Simulation summary

When Pt₃Sn on Pt(111) at 150 °C and −1% strain is calculated with RPBE, the lowest exchange energy Eex with the second layer is 0.44 eV.
When Pt3Au/Pd(111) is calculated with VASP (RPBE), the lowest exchange energy Eex with the second layer is -0.11 eV, the overpotential for O₂ reduction is 0.643 V, the HER overpotential is 0.29 V and the electrochemical dissolution potential is 1.17 V.
When a surface layer of Cu₃Rh on the (111) face of rhodium is calculated with VASP (RPBE), the lowest exchange energy Eex with the second layer is 0.25 eV, the height of OH above the scaling line is -0.13 eV, the overpotential for O₂ reduction is 1.36 V and the HER overpotential is 0.21 V.
We ran RPBE on Pd/Pt(111) under +1.5% strain at 140 °C and 100 Pa and found that its lowest exchange energy Eex with the second layer is -0.03 eV and its energy barrier for O + H is 1.18 eV.
When Cu/Ru(0001) under −1% strain at 200 °C and 10 Pa is calculated with VASP (RPBE), the lowest exchange energy Eex with the second layer is 1.31 eV, the energy barrier for O + H is 1.02 eV and the log₁₀ of the cleaning time t_clean in s is 0.92.
When platinum on rhenium on ruthenium (0001) at a temperature of 25 °C and a pressure of 1 Pa is calculated with our DFT code (PBE), the lowest exchange energy Eex with the second layer is 1.09 eV, the energy barrier for O + H is 0.64 eV, the E_act for OH + H is 0.43 eV and the log₁₀ of the cleaning time t_clean in s is 0.46.
We ran RPBE on Pt/Ru(0001) under −2% strain at 300 °C and 10000 Pa and found that its lowest exchange energy Eex with the second layer is 1.01 eV, its energy barrier for O + H is 0.70 eV and its E_act for OH + H is 0.29 eV.
We ran VASP (RPBE) on Pt3In/Re(0001) at +0.5% strain, 250 °C and found that its lowest exchange energy Eex with the second layer is 1.11 eV, its adsorption energy of CO is -0.768 eV, its M–CO stretching frequency of atop CO is 432 cm^-1 and its ν_C–O (on-top CO) is 2048 cm^-1.
When Pt₃Sn on Ru(0001) at 200 °C and −1% strain is calculated with our DFT code (PBE), the lowest exchange energy Eex with the second layer is 1.09 eV, the M–CO stretching frequency of atop CO is 476 cm^-1, the ν_C–O (on-top CO) is 2061 cm^-1, the desorption temperature is 190 K and the CO surface coverage is 0.00 ML.
When a stack of Pt₃Au on rhenium on ruthenium (0001) at 120 °C under a strain of +1.5% is calculated with our DFT code (PBE), the lowest exchange energy Eex with the second layer is 1.48 eV, the M–CO stretching frequency of atop CO is 439 cm^-1 and the ν_C–O (on-top CO) is 2058 cm^-1.
We ran RPBE on Rh₃Au/Os(0001) under −2% strain at 110 °C and 10000 Pa and found that its lowest exchange energy Eex with the second layer is 0.88 eV and its energy barrier for O + H is 1.29 eV.
We ran VASP (RPBE) on the Os₃Ag overlayer on Os(0001) (400 °C, 100 Pa) and found that its lowest exchange energy Eex with the second layer is 2.02 eV, its energy barrier for O + H is 1.58 eV, its E_act for OH + H is 1.17 eV and its log₁₀ of the cleaning time t_clean in s is 3.29.
We ran RPBE on Pt₃Sn on Ag(111) at 110 °C and +1.5% strain and found that its lowest exchange energy Eex with the second layer is 0.03 eV.
We ran VASP (RPBE) on Ir₃Sn on Ir(111) at 150 °C and +1.2% strain and found that its lowest exchange energy Eex with the second layer is 0.91 eV, its adsorption energy of CO is -1.42 eV, its ν_C–O (on-top CO) is 2038 cm^-1 and its CO surface coverage is 0.28 ML.
When Cu(111) at +1.5% strain, 400 °C, 100 Pa is calculated with our DFT code (PBE), the lowest exchange energy Eex with the second layer is 0.00 eV, the energy barrier for O + H is 1.14 eV and the log₁₀ of the cleaning time t_clean in s is -2.35.
When Au₃Pd/Au(111) under +1.5% strain at 400 °C and 10000 Pa is calculated with VASP (RPBE), the lowest exchange energy Eex with the second layer is -0.35 eV, the energy barrier for O + H is 0.86 eV, the E_act for OH + H is 0.38 eV and the log₁₀ of the cleaning time t_clean in s is -0.94.
We ran our DFT code (PBE) on the Pd(111) surface at a temperature of 0 °C and found that its lowest exchange energy Eex with the second layer is 0.00 eV, its adsorption energy of CO is -2.03 eV, its M–CO stretching frequency of atop CO is 460 cm^-1 and its ν_C–O (on-top CO) is 2059 cm^-1.
We ran our DFT code (PBE) on the Cu/Rh(111) surface (T = 250 °C, p = 100 Pa) and found that its lowest exchange energy Eex with the second layer is 0.37 eV, its energy barrier for O + H is 1.14 eV and its log₁₀ of the cleaning time t_clean in s is -1.07.
We ran VASP (RPBE) on Pt/Os(0001) under −2% strain at 250 °C and 10000 Pa and found that its lowest exchange energy Eex with the second layer is 0.64 eV, its energy barrier for O + H is 0.99 eV, its E_act for OH + H is 0.68 eV and its log₁₀ of the cleaning time t_clean in s is -3.41.
We ran our DFT code (PBE) on the Rh/Ru(0001) surface (T = 200 °C, p = 100 Pa) and found that its lowest exchange energy Eex with the second layer is 0.35 eV, its energy barrier for O + H is 1.18 eV, its E_act for OH + H is 0.78 eV and its log₁₀ of the cleaning time t_clean in s is -0.86.
We ran VASP (RPBE) on Os₃Pd/Os(0001) under −1.5% strain at 25 °C and 1 Pa and found that its lowest exchange energy Eex with the second layer is 1.12 eV, its energy barrier for O + H is 1.45 eV and its E_act for OH + H is 1.03 eV.
We ran our DFT code (PBE) on the Au₃Ag overlayer on Ir(111) (200 °C, 1000 Pa) and found that its lowest exchange energy Eex with the second layer is 1.44 eV, its energy barrier for O + H is 0.57 eV, its E_act for OH + H is 0.31 eV and its log₁₀ of the cleaning time t_clean in s is 3.13.
When Ru(0001) at 200 °C and 100 Pa is calculated with RPBE, the lowest exchange energy Eex with the second layer is 0.00 eV and the E_act for OH + H is 1.08 eV.
We ran our DFT code (PBE) on Ag₃Pd/Pd(111) under −1% strain at 300 °C and 2 Pa and found that its lowest exchange energy Eex with the second layer is 0.13 eV, its energy barrier for O + H is 0.73 eV and its log₁₀ of the cleaning time t_clean in s is -2.74.
When Ag₃Pd on Ag(111) at 150 °C is calculated with our DFT code (PBE), the lowest exchange energy Eex with the second layer is -0.27 eV, the adsorption energy of CO is -1.20 eV and the ν_C–O (on-top CO) is 2032 cm^-1.
We ran RPBE on the Cu/Ir(111) surface (T = 250 °C, p = 100 Pa) and found that its lowest exchange energy Eex with the second layer is 0.76 eV and its energy barrier for O + H is 1.21 eV.
We ran RPBE on the Rh₃Pd overlayer on Ru(0001) (115 °C, 2000 Pa) and found that its lowest exchange energy Eex with the second layer is 0.57 eV, its energy barrier for O + H is 1.21 eV and its E_act for OH + H is 0.90 eV.
We ran our DFT code (PBE) on the Pt₃Pd overlayer on Ir(111) (300 °C, 100 Pa) and found that its lowest exchange energy Eex with the second layer is 0.45 eV, its energy barrier for O + H is 0.89 eV, its E_act for OH + H is 0.31 eV and its log₁₀ of the cleaning time t_clean in s is -3.40.
When Ni(111), 150 °C is calculated with our DFT code (PBE), the lowest exchange energy Eex with the second layer is 0.00 eV, the adsorption energy of CO is -1.87 eV, the ν_C–O (on-top CO) is 2040 cm^-1 and the CO surface coverage is 0.50 ML.
We ran RPBE on the Pt₃Rh overlayer on Rh(111) (250 °C, 3000 Pa) and found that its lowest exchange energy Eex with the second layer is 0.47 eV and its E_act for OH + H is 0.26 eV.
We ran our DFT code (PBE) on the Os(0001) surface under +1.5% strain at 25 °C and 100 Pa and found that its lowest exchange energy Eex with the second layer is 0.00 eV and its E_act for OH + H is 0.83 eV.
When the Pt/Ir(111) surface (T = 250 °C, p = 10000 Pa) is calculated with RPBE, the lowest exchange energy Eex with the second layer is 0.62 eV, the energy barrier for O + H is 0.84 eV and the E_act for OH + H is 0.28 eV.